DFT results

An atomically thin sheet of rhombohedral Bi₂Te₃ in R3̄m (2L) was studied in r²SCAN+rVV10, where its conduction band minimum below the vacuum level equals 4.41 eV. As measured, Bi2Te3 (R-3m) has an electron affinity of 5.2 eV.